Calculated properties

DFT (r2SCAN) predicts that an O atom (bonded to 1 In, 1 Ga and 1 Zn; 2.64 Å from the defect) at an O vacancy (charge 0; the missing O was bonded to 2 In, 1 Ga and 1 Zn; nearest metals Ga at 2.0 Å, Zn at 2.5 Å, In at 2.6 Å, In at 2.9 Å and Zn at 3.3 Å) in amorphous InGaZnO4 of low density (4.75 g/cm³) (remark: such values missed their lab check; a learned potential made the glass) has an oxygen-17 quadrupolar coupling C_Q of 5.21 MHz and an asymmetry parameter η of the electric field gradient tensor of 0.55.